DFT results

formula & space group & case & functional & result & measured \\
\hline
TiSi2-type titanium digermanide & - & [100] axis strained uniaxially by +1% & HSE06 hybrid DFT & calculated E_gap 0.00 eV & unstrained TiGe2 (Fddd): band gap = 0 eV (metallic, no gap) \\
Nb₂CoAl₄ & Cm & ↑↓↑↓ spin stacking of (110) planes & r2SCAN meta-GGA & magnetic moment per atom 0.00 μB/atom & - \\
Y4ZnPdAu2Al8 & Cm & -1.5% uniaxial strain along [001] & PET-OMat-S (machine-learned potential) & strain energy 1.952 meV atom⁻¹; axial stress under uniaxial loading (tensile positive) -2.121 GPa & - \\
VWMoPd & P4mm & P4mm order with 29% unlike pairs & r2SCAN meta-GGA & density 12.17 g/cm³; mean nearest-neighbour (NN) spacing 2.656 Å & - \\